1. amorphous oxide with a metal composition of In:Ga:Zn = 1:4:1, O atom (neighbours Ga at 1.86 Å (which has 5 O), Ga at 1.87 Å (5 O), Ga at 1.94 Å (5 O); 2.64 Å from the defect) at an O vacancy (charge 0; the missing O was bonded to 1 In, 1 Ga and 1 Zn; nearest metals In at 2.3 Å, Zn at 2.3 Å, Ga at 2.6 Å, Ga at 2.6 Å and Zn at 3.2 Å): r2SCAN with a full core hole (remark: such values missed their lab check; a learned potential made the glass; it may ionize in a larger cell; includes a lasting rearrangement of the glass) defect-induced shift of the same atom's O K-edge onset -0.29 eV, O K-edge absorption centroid shift relative to the same atom without the defect 0.30 eV
2. amorphous In-Zn oxide (In:Zn = 2:1), In atom (neighbours O at 2.08, 2.10, 2.11, 2.14 and 2.63 Å; H at 1.98 Å; nearest metal In at 3.31 Å; 1.98 Å from the defect) at an O vacancy holding two H (charge +2; as one H on metal and a hydroxyl; the missing O was bonded to 3 In and 1 Zn; nearest metals In at 2.1 Å, In at 2.1 Å, In at 2.6 Å, Zn at 2.9 Å and In at 3.2 Å): LAK on r2SCAN geometries (remark: such values missed their lab check, which had only other elements; a learned potential made the glass) ¹¹⁵In NQCC (C_Q) 197 MHz, η (EFG) 0.79
3. cubic zinc telluride (No. 216), Zn-site Sb (Sb(Zn)), lowest-energy structure taken separately for each charge: DFT-HSE06 (remark: not checked against measurements) formation enthalpy change ΔH_f of the defect (q = +2, E_F = E_VBM) at -1.5% hydrostatic volumetric strain 141 meV, formation enthalpy change ΔH_f of the defect (q = +2, E_F = E_VBM) at +1.5% hydrostatic volumetric strain -137 meV, formation energy shift for q = +2 at E_F = E_V under -2% in-plane biaxial strain on (001), energetically preferred orientation 286 meV, formation energy shift for q = +2 at E_F = E_V under +2% in-plane biaxial strain on (001), energetically preferred orientation 19 meV, change in defect formation energy at -1% strain under uniaxial stress along [110] for charge state +2, most favorable orientation, Fermi level at the VBM 136 meV, change in defect formation energy at +1% strain under uniaxial stress along [110] for charge state +2, most favorable orientation, Fermi level at the VBM 5 meV
4. TaN(001)/a-SiO2/TaN(001) stack with 4.0 extra O atoms per nm², added O atom (bonded to 5 Ta at 2.18 to 2.59 Å; in the electrode's outer plane) at O on N's site (in the electrode's outer plane) in a stack: r2SCAN ΔSCF (remark: atoms' shifts narrowly missed their lab check; one small model of the interface; the oxide's binding energies are probably too high) O 1s CEBE (zero at E_F, scale calibrated to one measured line) 531.17 eV
5. polar orthorhombic (Pca21) HfO2 with Tm on 12.5% of the cation sites and compensating vacancies on 3.12% of the O sites, stress-free, one quasi-random Hf28Tm4O62 cell, uniform polarization reversal with the polar and spacer layers swapping roles: DFT-PBEsol (remark: the same calculation in r2SCAN+rVV10 missed its lab check; real films switch at far lower fields) forward intrinsic coercive field (maximum-slope estimate from the switching path) 8.9 MV/cm, intrinsic coercive field from the maximum slope of the switching path, backward 3.8 MV/cm
6. O out-diffusion at the Si/Ti-terminated (131) face of C54-type TiSi2, a < b < c, areal density 1.4 O nm⁻², outward hop from the lowest-energy site no deeper than 2.15 Å to the lowest-energy on-surface site: rev-vdW-DF2 (remark: not checked against measurements; run without spin, though it may be magnetic) ZPE-uncorrected overall barrier 0.14 eV, ZPE-corrected barrier minus uncorrected barrier -0.02 eV, attempt frequency at 300 °C 5.8e+12 s⁻¹
7. reaction SiH4* + Cl* → SiH3* + HCl* on Si-terminated IrSi(011) (axes b < a < c) precovered with 8.9 Cl per nm², periodic surface cell of 1.57 square nanometres: harmonic transition-state theory on rev-vdW-DF2 (remark: this method missed its lab check on clean surfaces' barriers; DFT didn't follow the whole path; may be too fast, as any rise to the separated fragments isn't counted) lg(k_rev/s⁻¹) at 300 °C, site-normalised, unit coverages -1.3
8. amorphous oxide with a metal composition of In:Ga:Zn = 3:1:1, O atom (bonded to 2 In, 1 Ga and 1 Zn; 3.10 Å from the defect) at an O vacancy holding one H (charge +1; as H on metal; the missing O was bonded to 2 In and 2 Zn; nearest metals Zn at 1.7 Å, Zn at 1.8 Å, In at 2.5 Å, In at 2.7 Å and Zn at 3.6 Å): DFT-r2SCAN (remark: not checked against measurements; a learned potential made the glass; without the cell's charged background, about 0.2 eV higher per unit of positive charge; with the core hole its sign may differ) O 1s BE shift (initial state only) vs. mean O BE of the defect-free film 0.28 eV, change in the atom's initial-state O 1s binding energy on introducing the defect 0.03 eV
9. amorphous In-Ga-Zn oxide (In:Ga:Zn = 10:1:1), In atom (bonded to 5 O; 3.06 Å from the defect) at interstitial H (charge -1; as H on metal; nearest metals In at 1.7 Å, In at 2.0 Å, In at 3.1 Å, In at 3.5 Å and Ga at 3.7 Å): HSE06 on r2SCAN geometries (remark: such values missed their lab check, which had only other elements; a learned potential made the glass; usually not the lowest form at this charge) ¹¹⁵In NQCC (C_Q) 346 MHz
10. F migration along the coincidence-lattice interface of Cu(111) with Si-terminated 3C-SiC(111), 13:9 heterointerface supercell, azimuthal angle 13.9°, misfit strain of -1.4% and -1.4% accommodated in SiC: DFT-PBEsol (remark: the same calculation in r2SCAN missed its lab check; an idealized interface) segregation energy referenced to the solute's lowest-energy site in bulk Cu (negative values favor segregation) -2.19 eV
11. HfO2:(Ba,W) in the polar Pca2₁ phase, on 3.12% and 3.12% of cation sites respectively, no applied stress, one quasirandom Hf30BaWO64 supercell, single-domain homogeneous reversal, Pbcm-mediated, O crossing from one side of the cation planes to the other: HSE06 on r2SCAN+rVV10 geometries computed E_gap (at the transition state) 3.6 eV
12. the reaction Si3H8* → SiH3SiH2* + SiH3* on Co/Si-terminated CoSi(100) precovered with 13.7 Si per nm², 1.17 nm² cell: r2SCAN+rVV10//rev-vdW-DF2 (remark: the same calculation in rev-vdW-DF2 missed its lab check on clean surfaces' barriers; the slab's lower magnetic state isn't used; it binds differently on the clean surface) transition-state energy relative to that on the clean surface, both referenced to the gas phase 3.92 eV